Simulation summary

## PtS2Se2Sn, 2D sheet, isotropic in-plane strain of +2.4%
rVV10 results
calculated smallest direct gap: 1.367 eV

## AlBGaN3 [P3m1, #156]
PBE0 results
calculated smallest direct gap: 5.307 eV

## ordered Mg0.5Zn0.5Te [P-4m2, #115], (001) biaxial strain, ε = +3%
HSE06@PBE results
calculated smallest direct gap: 2.135 eV

## zincblende CuI
PBEsol results
calculated smallest direct gap: 0.950 eV
observed: band gap 2.95 eV (sphalerite, 298 K, direct)